r2SCAN+rVV10 run on compacted amorphous SiO2, one CO2 molecule, at one cell's bottleneck, in a ring of 10 Si and 10 O atoms, centred 1.97 Å from the nearest atom of the undisturbed glass, closest contact O to O 2.47 Å, at the transition state (remark: the glass is a bond-switching model) finished: Bader charge of the molecule = -0.05 e, longest bond length in the molecule = 1.163 Å, largest displacement of an atom of the glass = 0.83 Å, strain energy of the glass = 0.98 eV, strain energy that stays once the gas is removed = 0.08 eV